First-principles data

compound  space group  system  theory  remark  result
GaN  -  phosphorus-on-nitrogen substitution next to a phosphorus-on-nitrogen substitution, charge +1, spin 1/2, about Cs symmetry, nucleus: Ga with 2 N at 1.87 Å and 2 P at 2.23 Å, 2.23 Å from the atom with the most spin  DFT-HSE06  this charge is never the stable one  spin density integrated over the atom's Voronoi cell 0.052 electrons; s-projected spin magnetization within the atom's PAW sphere -0.003 electrons; net p-electron spin within the atom's projector augmented-wave sphere 0.036 electrons; d-orbital spin population in the atom's PAW sphere 0.015 electrons
SiH4/Si-terminated Mo3Si(110) with an I precoverage of 5.9 nm⁻²  -  surface cell area 1.35 nm²  rev-vdW-DF2  -  net adsorbate charge (Bader partitioning of the electron density) -0.01 e; ΔΦ_ads -0.02 eV; highest-frequency harmonic mode of the adsorbate 2180 1/cm
diffusion of Ru through the fcc Rh lattice  -  -  RPBE  the same calculation in r2SCAN missed its lab check; not relaxed in its magnetic state  relative energy of the substitutional Ru–vacancy pair on Rh sites, referenced to the most stable Ru state there 1.68 eV
the reaction ZrCpCl3(g) + 47/4 Al(CH3)3(g) → ZrAl3(s) + 23/4 Al(CH3)2Cp(g) + 3 AlCl(g) + 95/4 H2(g)  -  -  r2SCAN+rVV10//rev-vdW-DF2  this method missed its lab check, putting depositions too far uphill  electronic energy change of the reaction, ΔE 19.14 eV; reaction free energy at 200 °C with each gas at 1 bar 7.18 eV; reaction free energy at 300 °C with each gas at 1 bar 5.43 eV; reaction free energy at 400 °C with each gas at 1 bar 3.64 eV
amorphous oxide of In and Zn in the atomic ratio 1:5  -  Zn atom (bonded to 4 O; 3.34 Å from the defect) at an O vacancy holding two H (charge 0; as two H on metals; the missing O was bonded to 2 In and 2 Zn; nearest metals Zn at 2.1 Å, Zn at 2.1 Å, In at 2.2 Å, In at 2.8 Å and Zn at 3.2 Å)  DFT-r2SCAN  not checked against measurements; a learned potential made the glass; with the core hole its sign may differ  initial-state chemical shift of the Zn 1s binding energy from its mean in the defect-free film -0.15 eV; Zn 1s binding energy shift without final-state effects, relative to the same atom in the absence of the defect -0.04 eV
Si–O bond cleavage in the silicon oxynitride cluster model Si(NH2)3-OSiH3 by H2PO4⁻ in aqueous solution  -  with 3 extra explicit water molecules and 1 M etchant, via an associative route  ωB97M-V/SMD//B3LYP-D4  this method missed its lab check; probably overstates the barrier, as another protonated group would leave first  Gibbs free energy barrier at 25 °C (largest rise from the reactants or any preceding minimum) 98.4 kJ mol⁻¹; base-10 logarithm of the per-bond Eyring rate in s⁻¹ at 25 °C and an etchant concentration of 1 mol L⁻¹ -4.4
Ge4Se3S  P-1, no. 2  tantalum-on-germanium substitution, ordered alloy, 2i site coordinated by 1 S and 2 Se, mean distance 2.53 Å  DD-RSH-CAM  spin-orbit coupling matters here, and is left out; less sure for a partly filled d or f shell; a charge may not be stable  (3+/2+) thermodynamic transition level above the valence band edge 0.08 eV; (3+/2+) thermodynamic transition level below the conduction band edge 1.34 eV; (-/2-) thermodynamic transition level above the valence band edge 1.37 eV; (-/2-) thermodynamic transition level below the conduction band edge 0.04 eV
amorphous oxide of In and Ga in the atomic ratio 1:1  -  O atom (bonded to 3 In and 1 Ga at 1.87 to 2.31 Å), defect-free quenched configuration #8  DFT-r2SCAN  such values missed their lab check; a learned potential made the glass  nuclear quadrupole coupling constant C_Q of ¹⁷O -3.29 MHz; asymmetry parameter of the nuclear quadrupole interaction 0.32
α-Al2O3  R-3c  Si on Al's site next to Zr on Al's site, charge +1, spin 1/2, about C1 symmetry, nucleus: Zr with 6 O at 1.99 to 2.19 Å, part of the defect and with the most spin  DFT-HSE06  hardly checked against measurements for such a metal; this charge is never the stable one; much of the isotropic part may be the PAW potential's error; the isotropic part is numerically unsure by about 3 MHz; the orbital term is left out, and may be large; the isotropic part lacks core polarization  ⁹¹Zr principal hyperfine coupling constant of smallest magnitude 105 MHz; ⁹¹Zr hyperfine interaction tensor eigenvalue of second-largest magnitude 111 MHz; A(⁹¹Zr) principal value (largest in magnitude) 189 MHz
gas-phase ion-pair formation e⁻ + Zr(SiMe3)(OMe)3 → Zr(OMe)3⁺ + SiMe3⁻ + e⁻  -  -  r2SCAN-D4//ωB97X-D3(BJ)  not checked against measurements  thermochemical reaction threshold ΔE(0 K) 7.50 eV
Ni3Si  Pm-3m, no. 221  interstitial cobalt atom  PBEsol on r2SCAN geometries  -  magnetic moment on the Co atom 0.3 μB
HfO2 in the antipolar Pbca structure, dual-substituted on the cation sublattice with 3.12% Si and 3.12% Sn  -  fully relaxed Hf30SiSnO64 supercell, one special quasi-random structure  r2SCAN+rVV10  not checked against measurements  shortest axis of the pseudocubic unit cell 4.981 Å; intermediate pseudocubic lattice parameter 5.045 Å; length of the longest pseudocubic cell edge 5.201 Å